According to r2SCAN+SOC, Ag<sub>3</sub>SF<sub>2</sub> (Immm) has a theoretical band gap of 0.00 eV. At the DFT (PBEsol) level, a neutral Ge vacancy in Pd2Ge (I4/mmm) (24-atom cell, Pd-rich) shows a defect formation energy of 0.99 eV. According to r2SCAN+rVV10, vanadium incorporated on the Ti sublattice (site 3 of 3) in TiWCN (P3) (substituted fraction x = 1/9) has a substitution energy of 0.60 eV. At the PBEsol+D3(BJ) level, As substituting for Te (site 3 of 6) in Cd4Hg3SeTe6 (P1) (1 in 12) shows a theoretical widest gap near the Fermi level of 0.203 eV and a theoretical gap between filled and empty levels of 0.000 eV. At the r2SCAN meta-GGA level, MoSi<sub>3</sub>C<sub>4</sub> (Pmm2) shows a lattice constant a of 3.048 Å, a lattice constant b of 6.365 Å and a lattice constant c of 4.537 Å. At the r2SCAN+D3(BJ) level, Bi substituting for Sn (next to 3 S and 3 Se) in ZrSn2S2Se4 (P3m1) (1 in 8) shows a substitution energy of 1.20 eV. According to HSE06 hybrid DFT, InGa<sub>3</sub>P<sub>2</sub>Sb<sub>2</sub> (P-4m2) has a theoretical widest gap near the Fermi level of 0.778 eV and a theoretical gap between filled and empty levels of 0.778 eV. At the r2SCAN meta-GGA level, CdSn<sub>4</sub>Se<sub>5</sub> (100) (I4/m) (4.7 Å thick film) shows a theoretical band gap of 0.00 eV. At the PBEsol+U level, F incorporated on the O sublattice (FO) (site 1 of 3) in Li<sub>3</sub>MnO<sub>4</sub> (Pmn2<sub>1</sub>) (6.25% F substitution) shows a theoretical widest gap near the Fermi level of 1.621 eV and a theoretical gap between filled and empty levels of 1.621 eV. According to DFT (PBEsol), a (110)-oriented slab of ScPtAgIn (thickness ~12 Å, Li replacing the outermost Ag atoms) has a mean distance to the nearest neighbour of 2.712 Å, a height between the outermost atoms of 11.89 Å and a distance from a replaced site to the nearest atom of the rest of the film of 2.723 Å. At the SG4 level, PdAu<sub>2</sub>In<sub>6</sub> (001) (Immm) (13.7 Å thick film) shows a work function of 4.19 eV. At the HSE06 hybrid DFT level, Ca2AlSi (Amm2) shows a density of states within about 0.2 eV of the Fermi level of 0.236 states/eV per atom and a mean Fermi velocity of 5.521 10⁵ m/s. At the PBEsol+SOC level, P substituting for O (6-fold site) in Na4NpO5 (I4/m) (1 in 20) (remark: doubtful: the moment doesn't fit the electron count, so bands are partly filled on this k-mesh) shows a net spin moment of the cell of 2.412 μB, a largest spin moment on one atom of 0.966 μB and a largest orbital moment on one atom, in size of 0.606 μB. At the HSE06+D3(BJ) level, Pb incorporated on the In sublattice (PbIn) (site 4 of 8) in In<sub>4</sub>TeSe<sub>2</sub>S (Pm) (substituted fraction x = 1/16) shows a theoretical gap between filled and empty levels of 0.000 eV. At the rVV10 level, the neutral Zr self-interstitial (Zr<sub>i</sub>) in ZrTaSn<sub>2</sub>Se<sub>8</sub> (P2/m) (36-atom simulation cell) shows a density of states within about 0.4 eV of the Fermi level of 0.335 states/eV per atom. According to rev-vdW-DF2, a neutral Pd vacancy defect (VPd) (next to 4 Cu, 4 Pd and 4 Sn) in Pd<sub>2</sub>CuSn (P4/mmm) (32-atom simulation cell) has a density of states within about 0.4 eV of the Fermi level of 0.476 states/eV per atom. According to r2SCAN+D3(BJ), a neutral S vacancy defect (VS) (site 1 of 4) in ZrTaSn<sub>2</sub>S<sub>8</sub> (P2/m) (24-atom supercell, elemental reference states) has a defect formation energy of 2.11 eV. According to PET-MAD-S 1.6 (machine-learned potential), a neutral Te vacancy (site 4 of 4) in InSb4Te7 (P-3m1) (36-atom cell, from the pure elements) (remark: doubtful: it includes the strain energy of another functional's geometry) has a defect formation energy of 1.59 eV. According to HSEsol, YTlSeTe (11-20) (P-6m2) (6.3 Å thick film) has a theoretical smallest direct gap of 2.002 eV. At the r2SCAN meta-GGA level, a neutral In-on-Se antisite (InSe) in In<sub>4</sub>Sb<sub>3</sub>Se (I-42m) (32-atom simulation cell) shows a density of states within about 0.4 eV of the Fermi level of 0.158 states/eV per atom. According to DFT (PBEsol), NbMo<sub>3</sub>Ir<sub>6</sub>Co<sub>6</sub> (Imm2) has a volume of 13.0 Å³/atom. At the rev-vdW-DF2 level, Sr<sub>2</sub>CaCu<sub>2</sub> (P4/mbm) shows a density of states within about 0.4 eV of the Fermi level of 0.631 states/eV per atom. At the r2SCAN+D3(BJ) level, Bi4SeTe5 (P2/m) shows an energy of formation of -0.30 eV/atom. According to HISS, Cu<sub>2</sub>ZrF<sub>8</sub> (101) (I422) (14.1 Å thick film) has a largest spin moment on one atom of 0.861 μB.